DFT results

- Ir (Fm-3m), brittle cleavage along a (111) sheet of Ni solutes occupying Ir lattice sites, 1 Ni per 4 primitive in-plane unit cells (planar density 3.91 × 10¹⁴ cm⁻²), electrically neutral cell, fracture plane between layers initially 2.22 Å apart: RPBE on rescaled r2SCAN geometries (remark: not checked against measurements; may be of another magnetic state) ideal work of separation to form two relaxed surfaces 4.13 J m⁻²
- TaN (Fm-3m), mode I cleavage on (100), stepped cut, 3.11 × 6.22 Å cell: r2SCAN+rVV10 on r2SCAN geometries (remark: not checked against measurements; in r2SCAN the structure is unstable, or nearly so, even before it's strained; may depend on the slab's thickness; r2SCAN probably overstates the clean faces' magnetism; the clean faces are a reconstruction, which may need heat to form; the slab has begun to turn into another phase) relaxed work of separation W_sep for the lowest-energy structure found with r2SCAN (both surfaces combined) 1.891 J m⁻²